DFT-HSE06 run on hexagonal gallium(III) nitride, substitutional phosphorus impurity at the nitrogen site complexed with a substitutional magnesium impurity at the gallium site, charge 0, spin 1/2, about C3v symmetry, nucleus: N with 3 Ga at 1.91 to 1.93 Å and 1 Mg at 1.99 Å, 3.28 Å from the atom with the most spin, mean of 3 alike finished: a_iso(¹⁴N) = 6.04 MHz, nitrogen-14 anisotropic hyperfine parameter (A∥ − a)/2 = 3.29 MHz, CQ(¹⁴N) = -1.83 MHz, electric field gradient asymmetry parameter = 0.23, integrated spin magnetization in the atom's Voronoi volume = 0.061 electrons, s-orbital spin population in the atom's PAW sphere = 0.003 electrons
PBEsol on HSE06 geometries run on 2H-aluminum nitride, nitrogen-site vacancy complexed with a substitutional hafnium impurity at the aluminum site, charge +1, spin 1/2, about Cs symmetry, nucleus: N with 4 Al at 1.87 to 1.90 Å, 3.61 Å from the atom with the most spin, mean of 2 alike finished: a_iso(¹⁴N) = 15.5 MHz, nitrogen-14 anisotropic hyperfine parameter (A∥ − a)/2 = 2.84 MHz, CQ(¹⁴N) = -0.14 MHz, integrated spin magnetization in the atom's Voronoi volume = 0.061 electrons
DD-PBE0 on HSE06 geometries run on zinc-blende InP (space group F-43m), N on P's site next to a vacancy of In, charge -2, spin 1/2, about Cs symmetry, nucleus: N with 3 In at 2.11 to 2.12 Å, part of the defect, 4.65 Å from the atom with the most spin finished: a_iso(¹⁴N) = 0.29 MHz, nitrogen-14 anisotropic hyperfine parameter (A∥ − a)/2 = 0.41 MHz, CQ(¹⁴N) = -3.54 MHz, integrated spin magnetization in the atom's Voronoi volume = 0.008 electrons
PBEsol on HSE06 geometries run on β-silicon nitride, substitutional cadmium impurity at the silicon site, charge 0, spin 1, about Cs symmetry, nucleus: N with 2 Si at 1.64 to 1.66 Å and 1 Cd at 2.03 Å, 3.41 Å from the atom with the most spin, mean of 2 alike finished: a_iso(¹⁴N) = 1.14 MHz, nitrogen-14 anisotropic hyperfine parameter (A∥ − a)/2 = 1.66 MHz, CQ(¹⁴N) = -1.39 MHz, integrated spin magnetization in the atom's Voronoi volume = 0.076 electrons